According to r2SCAN with a full core hole, an O atom (neighbours Ga at 1.83 Å (which has 4 O), Ga at 1.92 Å (5 O), Ga at 1.98 Å (5 O)) in amorphous In-Ga-Zn oxide (In:Ga:Zn = 1:4:1) (defect-free, quenched sample 1, 1 eV broadening, energy scale calibrated to ZnO's measured peak) (remark: such values missed their lab check; a learned potential made the glass) has an onset of the O K-edge absorption (where the cross-section reaches 0.25 Mb) of 532.46 eV, a centroid of the O K-edge absorption (over 528 to 548 eV) of 539.07 eV, a peak energy of the O K-edge absorption (1st of 4 peaks) of 535.1 eV, a peak energy of the O K-edge absorption (2nd of 4 peaks) of 538.4 eV, a peak energy of the O K-edge absorption (3rd of 4 peaks) of 542.0 eV and a peak energy of the O K-edge absorption (4th of 4 peaks) of 545.9 eV.